Computed values

bare (111)-oriented iridium surface, surface Ir atom (bonded to 9 Ir, and to C of the adsorbate; 0.1 Å above the adsorbate-free surface's top heavy atom) beside the adsorbed product of the step GaMe3 → GaMe2* + Me*, coverage 0.98 per nm² by RPBE ΔSCF on r²SCAN+rVV10 geometries (remark: its lab check passed, but had no case like this; the product may have lower forms) → Ir 4f7/2 binding energy (referenced to the Fermi level, calibrated to one measured line) 60.48 eV, XPS chemical shift of Ir 4f7/2 from the substrate component -0.32 eV